SCAN+rVV10 gives a neutral Cu vacancy defect (Vac_{Cu}) in Pt4PdCu4 (I4/mmm) (supercell size: 27 atoms) a density of states within about 0.4 eV of the Fermi level of 0.810 states/eV per atom.
DFT-r2SCAN predicts that a neutral Cd vacancy (site 1 of 2) in CdZn2S3 (Cm) (36-atom cell, from the pure elements) has a formation energy of 4.2 eV.
rev-vdW-DF2 predicts that CdVO3 (P-1) has an elastic Debye temperature of 246.9 K.
DFT-r2SCAN predicts that a neutral Al-on-Ga antisite defect (Al_{Ga}) (site 1 of 2) in In3Ga2Al3N8 (Cmm2) (supercell size: 32 atoms) has a mean outward shift of the defect site's first shell of neighbours of -0.054 Å and a largest shift of a host atom of 0.055 Å.